Calculated properties

RuN2 in Pnnm, Au substituting for Ru, 1 in 8
functional: optB86b-vdW
density of states N(E) averaged over approximately EF ± 0.4 eV: 0.390 states/eV per atom